DFT results

| compound | case | method | remark | result |
|---|---|---|---|---|
| amorphous In-Ga-Zn oxide (In:Ga:Zn = 2:1:1) | Zn atom (neighbours O at 1.96, 2.00, 2.07 and 2.16 Å; H at 1.72 Å; nearest metal Zn at 2.81 Å; 1.72 Å from the defect) at interstitial H (charge -1; as H on metal; nearest metals Zn at 1.7 Å, Zn at 1.8 Å, In at 2.1 Å, In at 3.1 Å and In at 3.3 Å) | r2SCAN ΔSCF | not checked against measurements; a learned potential made the glass; usually not the lowest form at this charge; without the cell's charged background, about 0.2 eV higher per unit of positive charge | Zn 2p core-level shift (CLS) from the mean Zn binding energy in the pristine film -0.10 eV |
| substitutional N on the O site in amorphous Ga-Zn-O (Ga:Zn = 2:1) | O site originally coordinated by two Ga at 1.83 and 1.94 Å and one Zn at 2.09 Å | HSE06 (relaxed in HSE06) | a learned potential made the glass; not checked against measurements, and a related check on crystals missed; one site in one model | ΔE_rxn of O vacancy filling (½N2 reference, charge 0 → -1, E_F = E_C, negative when favored) -0.21 eV; ΔE_rxn of O vacancy filling (½N2 reference, charge +2 → -1, E_F = E_C, negative when favored) -1.64 eV |
| PtCl2(CO)2 + HI → PtClI(CO)2 + HCl (gas-phase protonolysis) | - | ωB97X-D3(BJ) | - | r(Pt–Cl) of the reacting bond in the first reactant 2.28 angstrom; Mayer bond index for the Pt-Cl bond that reacts in the first reactant 0.81; first reactant's Hirshfeld charge on platinum 0.33 e; r(H-I) for the reacting bond of reactant 2 1.61 angstrom; Mayer bond order in reactant 2 of the H–I bond involved in the reaction 0.99 |
| amorphous phase of In-Ga-Zn-O with 1:4:1 cation stoichiometry | O atom (bonded to 4 Ga; 3.62 Å from the defect) at an O vacancy (charge 0; the missing O was bonded to 3 Ga; nearest metals Ga at 1.6 Å, Ga at 1.7 Å, Ga at 2.4 Å, Ga at 2.8 Å and Ga at 3.2 Å) | HSE06 on r2SCAN geometries | such values missed their lab check; a learned potential made the glass | C_Q (e²qQ/h) of ¹⁷O 2.93 MHz |
| MoF on Si-terminated tetragonal MoSi2(112) with 12.1 preadsorbed F atoms per nm² | lateral cell area: 1.24 nm² | RPBE//rev-vdW-DF2 | the same calculation in rev-vdW-DF2 missed its lab check on clean surfaces; the surface itself rearranges; an adsorbed state may be short-lived; may include a further rebuilding of the surface | coverage-induced change in adsorption energy from the clean surface (positive if weaker) 1.04 eV |
| vacant O site at the 180° domain wall lying in the (110) plane of the polar o-phase (Pca2₁) of HfO2 | with the tetragonal pattern reversed and the polar layers in register, charge +2, defect at (0.25, 0.75, 0.25) of the non-polar parent's cell, 3-fold O site, one defect per 73 Å² of wall, wall moving with oxygen crossing the cation plane | LDA on r2SCAN+rVV10 geometries | not checked against measurements; depends on the cell's width; uncorrected for its images' field, which can attract the wall | ΔE‡ of the domain-wall step through the defect, easier direction 0.280 eV; E_a for the wall step through the defect, harder direction 1.185 eV; highest overall energy barrier for domain-wall motion past the defect in the easier direction 1.126 eV; E_a for domain-wall motion past the defect (overall, hard direction) 1.185 eV |
| H-adsorbed diamond(100) (θ = 23.7 H/nm², clean starting surface: 2×1, symmetric dimers) | reaction H(g) → H(surface), A = 1.01 nm² per surface cell | r2SCAN+rVV10 | this method missed its lab check on metals; a rebuilt layer, which a real surface needn't reach; r2SCAN+rVV10's magnetism here may be an artefact | coverage-averaged reaction energy, 0 → this coverage -3.69 eV |
| amorphous phase of In-Ga-Zn-O with 3:1:2 cation stoichiometry | Ga atom (bonded to 5 O at 1.86 to 2.12 Å), quenched structure 6, no defects | r2SCAN with semicore states | such values missed their lab check; a learned potential made the glass; the sign means little, as η is near 1 | ⁷¹Ga QCC (C_Q) 10.0 MHz |
| amorphous Al2O3 with 7.2 OH per nm² | reaction O-H* + MoO2Cl2 → O-MoO2Cl* + HCl at a full inhibitor layer of phenol (bound by phenol + OH* → C6H5O* + H2O; 3.6 per nm²), less one molecule per cell,, 1.11 nm² cell | rev-vdW-DF2//r2SCAN+rVV10 | not checked against measurements; one patch of a glass that a learned potential made; the slab has a lower form | transition-state level, with the zero of energy at the separated reactants 0.00 eV; barrier height measured from the adsorbed state 1.04 eV; reaction energy with the products still adsorbed, referenced to the separated reactants -0.38 eV; energy of the separated products relative to the separated reactants -0.03 eV |
| POF3/Mo(110) | - | detailed balance with unit sticking on rev-vdW-DF2 | this method missed its lab check on binding energies | log10 k_des (s⁻¹) at 200 °C -1.9; log10 k_des (s⁻¹) at 300 °C 1.3; log10 k_des (s⁻¹) at 400 °C 3.5 |
| hydrogen–iodine neutral-atom pair in isolation | lowest-lying state found, measured from the free-atom dissociation limit | scalar-relativistic CCSD(T) | not checked against measurements | interaction energy at a separation of 1.2 Å -0.190 eV; interaction energy at a separation of 1.3 Å -1.932 eV |
| H-terminated Si(001)-(2×1) under +3.0% in-plane strain | reaction C (second layer) + Si (top layer) → C (top layer) + Si (second layer) (direct exchange between the top two layers; the two bonded atoms swap places directly, with no adatom or vacancy to help), lateral cell area of 2.51 nm² | r2SCAN+rVV10 | not checked against measurements; a spin crossing wasn't calculated; a structure isn't fully relaxed; its electronic state is in doubt | ΔE‡ 2.57 eV; E_a,rev 3.24 eV |
| reaction Al(iPr-amd)(C2H5)2* → Al(iPr-amd)(C2H5)* + C2H5* on Al-terminated θ-CuAl2(001) | iPr-amd: N,N'-diisopropylacetamidinate | RPBE//rev-vdW-DF2 | the reactant is unbound in this method, so this means little | activation energy from the adsorbed reactant 0.78 eV |
| the reaction Al(CH3)Cl* → Al(CH3)* + Cl* on Al-terminated Al3Ta(110) | - | harmonic transition-state theory on r2SCAN+rVV10//rev-vdW-DF2 | the same calculation in rev-vdW-DF2 missed its lab check on barriers | log10 of the forward rate coefficient in s⁻¹ at 200 °C 7.8; log10 of the forward rate coefficient in s⁻¹ at 300 °C 8.9; log10 of the forward rate coefficient in s⁻¹ at 400 °C 9.7; log10 k_b (s⁻¹ per site, unit coverages) at 300 °C 13.1 |
| gaseous TaClBr3⁺ | singlet, cation of: tribromochlorotantalum | ωB97X-D3(BJ) | - | Hirshfeld atomic charge of Ta 0.63 e; Hirshfeld atomic charge of Cl 0.05 e; Hirshfeld net atomic charge on each bromine 0.11 e |
| clean (110) facet of W | reaction MoCl5 → MoCl4* + Cl* at a full inhibitor layer of dichlorodimethylsilane (bound by SiMe2Cl2 → SiC2H6* + 2 Cl*; 2.0 per nm²), less one molecule per cell,, A = 1.48 nm², P = 10 Pa | transition-state theory on optB88-vdW//r2SCAN+rVV10 | not checked against measurements; from a constrained structure, not a true saddle; the inhibitors move aside, over an unknown barrier; with estimated vibrations | log10 of the rate constant from the adsorbed state in s⁻¹ at 400 °C 10.0 |